Computed values

Compound; Space group; Case; Functional; Atomic volume [Å^3/atom]
AgCu8; P-31m; +0.5% uniaxial strain along [1-100]; PBEsol; 12.0